Simulation summary

crystal & space group & case & theory & strain-induced change in total energy [meV per atom] & mean in-plane stress σ_∥ (positive = tensile) [GPa] \\
\hline
Hf2TiMoSi4 & Pm & +1% biaxial strain in the (001) plane & SevenNet-l3i5 (machine-learned potential) & 2.003 & 2.006 \\